Calculated properties

BaMg2Sb2 [I4/mmm, tetragonal], (103) face, outermost layer Mg, subsurface Sb by r2SCAN+rVV10 -> calculated forbidden gap width at the crystal surface 0.68 eV
chalcopyrite ZnSnP2 [I-42d], (001) surface, ending in half a plane of P over ZnSn by r2SCAN -> calculated forbidden gap width at the crystal surface 0.80 eV
CdBeS2 [Pmc2_1, orthorhombic], (110) face, outermost layer CdBeS, subsurface S by r2SCAN -> calculated forbidden gap width at the crystal surface 2.59 eV
K2Pb(OH)6 [R-3], (10-11) surface, ending in H over O by r2SCAN -> calculated forbidden gap width at the crystal surface 2.81 eV
Pr2O2Te [I4/mmm, tetragonal], (103) face, outermost layer O, subsurface Pr2Te by r2SCAN (remark: 4f levels left out) -> calculated forbidden gap width at the crystal surface 1.47 eV
C9H4MnN2O4 [P2_1/c, monoclinic], (10-3) face, outermost layer O (out of C3ONH), subsurface H (out of COH2), C (out of MnC2ON), CH (out of C2OH), CO (out of C2OH), MnCON (out of MnC2ON), COH (out of COH2), C3ONH, 2 C, C3NH (out of C3ONH) and COH2 by r2SCAN+rVV10 -> calculated forbidden gap width at the crystal surface 2.24 eV
Ge3As2Se6 [R-3m], (01-18) surface, ending in Se over As by r2SCAN+rVV10 -> calculated forbidden gap width at the crystal surface 0.39 eV
AuP10 [P-1, triclinic], (100) face, outermost layer 2 P, subsurface 2 P and AuP by r2SCAN+rVV10 -> calculated forbidden gap width at the crystal surface 1.06 eV
MnFe(BO3)2 [P-1, triclinic], (11-1) face, outermost layer 2 O, subsurface MnFeB2O2 by r2SCAN+U -> calculated forbidden gap width at the crystal surface 0.72 eV
PtSnTe [P2_13, cubic], (110) face, outermost layer half a layer of Sn, subsurface Pt2SnTe by r2SCAN -> calculated forbidden gap width at the crystal surface 0.17 eV
CdZnTe2 [Cm, monoclinic], (010) face, outermost layer CdZnTe2, subsurface CdZnTe2 by r2SCAN+rVV10 -> calculated forbidden gap width at the crystal surface 1.41 eV
BaNbF7 [P21/m], (010) surface, ending in F over F and BaNbF3 by r2SCAN -> calculated forbidden gap width at the crystal surface 5.18 eV
Ag2CdGeS4 [Pna2_1, orthorhombic], (110) face, outermost layer CdGeS2, subsurface AgCdS by r2SCAN -> calculated forbidden gap width at the crystal surface 1.01 eV
Mg2TaN3 [Cmc2_1, orthorhombic], (110) face, outermost layer N, subsurface MgTaN by r2SCAN -> calculated forbidden gap width at the crystal surface 1.48 eV
antifluorite Rb2S [Fm-3m], (110) surface, ending in Rb2S over Rb2S by r2SCAN+rVV10 -> calculated forbidden gap width at the crystal surface 2.08 eV
KTlBr4 [Pnna], (101) surface, ending in K over Br by r2SCAN+rVV10 -> calculated forbidden gap width at the crystal surface 2.08 eV
KNOF2 [Pnma, orthorhombic], (001) face, outermost layer O, subsurface K by r2SCAN -> calculated forbidden gap width at the crystal surface 3.56 eV
Ga4Sb3As [I-42m], (001) surface, ending in half a plane of Sb over 2 Ga by r2SCAN+rVV10 -> calculated forbidden gap width at the crystal surface 0.51 eV
CoAl4B2O10 [P2_1/c, monoclinic], (001) face, outermost layer O, subsurface O and Al by r2SCAN+U -> calculated forbidden gap width at the crystal surface 3.40 eV
BaYAgSe3 [P2_1/m, monoclinic], (001) face, outermost layer Se, subsurface YSe by r2SCAN+rVV10 -> calculated forbidden gap width at the crystal surface 1.21 eV
La4N2Se3 [C2/c, monoclinic], (110) face, outermost layer LaN, subsurface Se by r2SCAN+rVV10 -> calculated forbidden gap width at the crystal surface 1.73 eV
ZnFeF4 [Cmmm], (100) surface, ending in F over ZnFeF2 by r2SCAN+U -> calculated forbidden gap width at the crystal surface 1.27 eV
LiB6C [Amm2, orthorhombic], (010) face, outermost layer Li, subsurface 2 B by r2SCAN -> calculated forbidden gap width at the crystal surface 0.32 eV
sulvanite Cu3NbSe4 [P-43m], (100) surface, ending in half a plane of Cu over 2 Se by r2SCAN -> calculated forbidden gap width at the crystal surface 1.42 eV